Calculated properties

formula & space group & system & method & computed electronic band gap [eV] \\
\hline
(11$\bar{2}$0) Ag1 Al2 Cu1 O4 surface & P$\bar{6}$m2 & slab thickness = 7.3 Å & vdW-DF-cx & 1.11 \\